- Mg<sub>4</sub>Pd<sub>6</sub>SnPb in #12: rev-vdW-DF2 (remark: doubtful: it includes the strain energy of another functional's geometry) E<sub>f</sub> -0.44 eV per atom
- Ge<sub>3</sub>Si<sub>2</sub>C in #119: r2SCAN+D3(BJ) (remark: doubtful: it includes the strain energy of another functional's geometry) E<sub>f</sub> 0.38 eV per atom
- AlGa<sub>2</sub>N<sub>3</sub> in #36: MACE-MPA-0 (machine-learned potential) E<sub>f</sub> -0.85 eV per atom
- Mn<sub>2</sub>Ag<sub>2</sub>AlS<sub>6</sub> in #12: LDA (remark: doubtful: it includes the strain energy of another functional's geometry) E<sub>f</sub> -0.58 eV per atom
- BaCaTe4 in P4/nbm: r²SCAN E<sub>f</sub> -1.32 eV per atom
- HfZr<sub>3</sub>Ir<sub>4</sub>Sb<sub>4</sub> in #111: vdW-DF3-opt2 E<sub>f</sub> -0.64 eV per atom
- BaCaSn in #62: r²SCAN E<sub>f</sub> -0.83 eV per atom
- silicon carbide in #38: vdW-DF3-opt2 (remark: doubtful: it includes the strain energy of another functional's geometry) E<sub>f</sub> 0.15 eV per atom; vs experiment: SiC (phase not stated): formation enthalpy -65.3 kJ/mol (298 K, marked uncertain)
- Ga4SbP3 in P63mc: LDA (remark: doubtful: it includes the strain energy of another functional's geometry) E<sub>f</sub> -0.28 eV per atom
- TaPt<sub>2</sub>S<sub>3</sub>Se<sub>3</sub> in #8, free-standing 2D crystal, 1L: r2SCAN+D3(BJ) E<sub>f</sub> -0.53 eV per atom
- LaRhPdP<sub>2</sub> in #129: PBEsol E<sub>f</sub> -1.19 eV per atom
- Pb₂HgSnTe₂Se₂ in P2/m: HSE06 (remark: doubtful: it includes the strain energy of another functional's geometry) E<sub>f</sub> -0.35 eV per atom